Simulation summary

According to HSE06 on r2SCAN geometries, an O atom (of a hydroxyl; neighbours Ga at 1.98 Å (which has 5 O), In at 2.16 Å (6 O), In at 2.51 Å (7 O); H at 1.002 Å; 1.0 Å from the defect) at interstitial H (charge +1; as a hydroxyl; nearest metals Ga at 2.3 Å, Ga at 2.4 Å, In at 2.5 Å, Ga at 3.0 Å and In at 3.0 Å) in amorphous ternary oxide containing indium and gallium in a mole ratio of 1 to 2 (remark: such values missed their lab check; a learned potential made the glass; the sign means little, as η is near 1) has a C_Q (e²qQ/h) of ¹⁷O of 4.39 MHz and an electric field gradient asymmetry parameter of 0.83.